Calculated properties

## Sr2CrRuO6 (R-3), double counting: following, kelvin: 600
PBEsol+DMFT at 600 K, paramagnetic results
E_g (DMFT, paramagnetic): 1.3 eV
DMFT long-time local moment along one axis in the paramagnetic state, maximum over sites: 2.8 μ_B
max. local √⟨m_z²⟩ (DMFT): 3.02 μ_B

## K₂LiNi₃O₈ (R3̄m, #166)
r2SCAN+U results
volumetric mass density: 3.80 g/cm^3
signed distance to the hull of all other phases (positive above): 112 meV/atom
total density of states (TDOS) at E_F: 0.33 per eV per atom

## TlPbBiF₆ (P3̄, #147)
G0W0 with spin-orbit coupling results
calculated bandgap energy: 5.4 eV

## Ti₂Ta₇O₉ (P4/mmm, #123)
GGA-PBE results
ΔE_f: -2.1 eV atom⁻¹

## L10 MnRh (P4/mmm, #123)
GGA-PBE results
largest atom-resolved magnetic moment: 3.04 μ_B
magnetic polarization J: 0.00 T
spin polarization ratio at the Fermi energy (absolute value): 0.0 %
FM stabilisation energy against the most favourable competing order: -202 meV per magnetic atom
lab value: ordered moment = 2.3 μB (tetragonal CuAu (L1_0) type, for Mn, 77 K, neutron diffraction)

## KPdAlCl₆ (P2₁/m, #11)
r²SCAN results
magnetization M: 0.0 μ_B/atom

## Mn₂NbO₃F₃ (P2₁, #4)
r2SCAN+U results
volumetric mass density: 4.45 g/cm^3
signed distance to the hull of all other phases (positive above): 43 meV/atom

## CeYS₂ (R3̄m, #166)
GGA-PBE results
bulk elastic modulus: 85 GPa